First-principles data

formula & symmetry & system & functional & remark & substitution energy [eV] \\
\hline
TaW$_{3}$S$_{2}$Se$_{6}$ & #156 & substitutional Bi impurity at the S site (site 2 of 2), on 1 of 6 sublattice sites & rMS-RPBEl & doubtful: it includes the strain energy of another functional's geometry & 2.45 \\
ordered ZnSe$_{0.75}$Te$_{0.25}$ & #25 & substitutional Cl impurity at the Te site, on 1 of 4 sublattice sites & SevenNet-l3i5+D3(BJ) (machine-learned potential) & - & -0.55 \\
stannite-type Cu$_{2}$HgSnSe$_{4}$ & - & substitutional Pt impurity at the Cu site, on 1 of 8 sublattice sites & r2SCAN+D3(BJ)-ATM+SOC & - & 1.41 \\
SrMgAu2Ge2 & C2/m & In substituting for Au, 1 in 8 & PET-MAD-S 1.6 (machine-learned potential) & - & 0.54 \\
TiCuAl & #38 & substitutional Ag impurity at the Cu site (site 2 of 3), on 1 of 12 sublattice sites & PBEsol & - & 0.59 \\
RhIn5 & Pmma & Pb substituting for In (site 2 of 4), 1 in 20 & optB88-vdW & doubtful: it includes the strain energy of another functional's geometry & 0.12 \\
Ba2Mg4Sn3Sb & P-4m2 & Ge substituting for Sb, 1 in 4 & HSE06 & doubtful: it includes the strain energy of another functional's geometry & 0.68 \\
Nb4MoCN4 & P3m1 & Hf substituting for Nb (site 2 of 4), 1 in 16 & TM & doubtful: it includes the strain energy of another functional's geometry & -0.34 \\
ZrMn2Pd9 & P4/mmm & Zn substituting for Pd (site 4 of 4), 1 in 18 & PET-OMat-S (machine-learned potential) & - & -0.32 \\
Pd$_{2}$SbTe$_{3}$ & #147 & substitutional Bi impurity at the Sb site, on 1 of 6 sublattice sites & MACE-MPA-0 (machine-learned potential) & - & -0.06 \\
kesterite Cu2ZnGeS4 & - & Pd_{Cu} (site 1 of 2), site fraction 1/8 & optB86b-vdW & doubtful: it includes the strain energy of another functional's geometry & 1.09 \\
LaYAg$_{2}$ & #225 & substitutional Pt impurity at the Ag site, on 1 of 16 sublattice sites & HSE06 & - & -2.06 \\